Crystal; Space group; Functional; Result
Ta₂PtC; R-3m, rhombohedral; r²SCAN; DOS at E_F 0.61 per eV per atom
MgRhPtIn; F-43m; r²SCAN; "Bader partial charge averaged over Mg sites 1.62 e; Bader partial charge averaged over Rh sites -0.88 e; Bader partial charge averaged over Pt sites -1.44 e; Bader partial charge averaged over In sites 0.70 e"
Sr3Ni4Ir2; C2/m; r²SCAN; DOS at E_F 0.58 per eV per atom
Sc4RhGa3; P4/mmm; r²SCAN; "Sc 3d contribution to N(E_F) in states per eV per Sc atom 0.50; Rh 4d contribution to N(E_F) in states per eV per Rh atom 0.61; Ga 4s contribution to N(E_F) in states per eV per Ga atom 0.040; Ga 4p contribution to N(E_F) in states per eV per Ga atom 0.18"